formula  symmetry  case  theory  WF [eV]
Li2La2Si3  Cmcm  (112) surface  r²SCAN  3.34
PrNi2As2(101) slab  No. 129  no spin  r²SCAN  3.09
RbB6(111) slab  No. 221  -  r²SCAN  3.72
RhCu4(01-15) slab  No. 166  -  r²SCAN  4.88
Co2PdTe6(0001) slab  No. 162  no spin  r2SCAN+rVV10  5.04
Hf2SnN MAX phase(10-13) slab  -  -  r²SCAN  3.94
Ca2LaSi4(001) slab  No. 71  -  r²SCAN  1.91
TbNiGa  Pnma  (101) surface, no spin  r²SCAN  2.99
half-Heusler MgCuBi  F-43m  (100) surface  PBEsol  4.09
V-phase Nb4Ni4Si7(321) slab  -  no spin  r²SCAN  4.38
TiW  Cmmm  (110) surface  r²SCAN  4.26
La3Mg7In4(112) slab  No. 12  -  r2SCAN+rVV10  3.68